First-principles data

AlBr3 adspecies on the Al termination of Al3Ta(110) by detailed balance with unit sticking on rev-vdW-DF2 (remark: this method missed its lab check on binding energies) -> log10 of the desorption rate constant in s⁻¹ at 200 °C -8.3, log10 of the desorption rate constant in s⁻¹ at 300 °C -4.0, log10 of the desorption rate constant in s⁻¹ at 400 °C -1.0
adlayer of chd on Ir(111), 1.03 nm² cell, chd: 1,3-cyclohexadiene by r2SCAN+rVV10//rev-vdW-DF2 (remark: not checked against measurements) -> E_ads per adsorbate at 1.0 nm⁻² (average, negative = bound) -2.97 eV, E_ads per adsorbate at 1.9 nm⁻² (average, negative = bound) -2.76 eV, E_ads per adsorbate at 2.9 nm⁻² (average, negative = bound) -2.59 eV